With HSE06 + one-dimensional multiphonon theory, we obtain for the C_{As}–v_{Ga} pair in zincblende gallium monoarsenide (F-43m, #216) (N↑ − N↓ equivalent to 1 μB at q = -1 and 2 μB at q = -2, higher-lying local minimum at q = -1) (remark: may be a broken-symmetry spin state; the pair isn't bound at some charges; from an extrapolated curve; near or past the s-wave limit, so it only shows fast capture; such values missed their lab check badly, and real capture can be far faster) a hole capture cross-section σp at 300 K via direct multiphonon emission, defect charge q = -2 before capture of 1.5e-13 cm², a hole capture cross-section σp at 150 K via direct multiphonon emission, defect charge q = -2 before capture of 5.8e-14 cm², a hole capture cross-section σp at 450 K via direct multiphonon emission, defect charge q = -2 before capture of 2e-13 cm², a direct multiphonon rate coefficient for hole capture at T = 300 K into the defect with initial charge q = -2 of 2.3e-06 cm³/s and an activation energy of the hole capture cross section near 300 K for charge state -2 of 0.03 eV.
With HSE06-D3(BJ)//r2SCAN+rVV10, we obtain for the etch step (*Ge)2(*GeCl)SiCl + Cl(g) → (*Ge)(*GeCl)SiCl2 + *Ge• (Cl• breaking the Si-Ge back bond, from the Si side; Ge in place of three of the site's Si neighbours) on Si(100)-(2×1), with one Cl on each dimer atom (1.18 nm² cell) (remark: this method missed its lab check on barriers; its electronic state is in doubt; semilocal DFT tends to lower or remove radicals' barriers; the saddle covers only part of the step; the saddle may be that of another motion) a reverse reaction barrier of 0.78 eV.
With RPBE on r2SCAN geometries, we obtain for Ti migration by the vacancy mechanism in Al (Fm-3m) (on Al's site, paired with a vacancy of Al) (remark: the same calculation in r2SCAN missed its lab check on differences between solutes) an activation energy for diffusion including vacancy formation, thermal equilibrium vacancies of 1.93 eV and a Q at fixed vacancy concentration of 1.38 eV.
Calculations on Al on C's site in 4H-SiC (P63mc) (on the quasi-cubic site of C, net spin 2 μB at charge +3 and 1 μB at charge +2) with DFT-r2SCAN (remark: the spin is unsure; the same atoms are lower as another defect; this method missed its lab check) yield a (3+/2+) CTL above the VBM of 0.32 eV and a (3+/2+) CTL below the CBM of 2.28 eV.